Calculated properties

compound & space group & method & remark & ΔEf [eV/atom] \\
\hline
Ru₂Rh₃CoAl₆ intermetallic & Pmmm, No. 47 & PBE & - & -0.88 \\
Ti₃SiO₈ & C2, No. 5 & PBEsol & - & -2.97 \\
ordered Sn₀.₅Si₂.₅N₄ & R3̄m, No. 166 & WC & doubtful: it includes the strain energy of another functional's geometry & -0.80 \\
SnGeSi₂O₈ & R3m, No. 160 & PBEsol & doubtful: it includes the strain energy of another functional's geometry & -2.02 \\
strontium zinc tin oxide (SrZnSn₂O₆) & P4/mmm, No. 123 & SevenNet-0 (machine-learned potential) & - & -1.55 \\
yttrium scandium gallium nitride (YSc₂Ga₂N₅) & I4mm, No. 107 & PET-MAD-S 1.6 (machine-learned potential) & - & -1.25 \\
cubic perovskite lead zirconate & - & r2SCAN & - & -2.66 \\
SiCO4 & P63mc & PBEsol & - & -1.69 \\
K₄AsF & R3̄m, No. 166 & SevenNet-0 (machine-learned potential) & doubtful: it relaxed to a cell whose proportions differ from the given one's by over 8% & -0.96 \\
ordered Mg₀.₅Zn₀.₅O & P3m1, No. 156 & LDA & - & -2.19 \\
Cd₃SeTe₂ & P3m1, No. 156 & PBE & - & -0.50 \\
SmYCo₁₇ intermetallic & R3m, No. 160 & PBE & - & -0.09 \\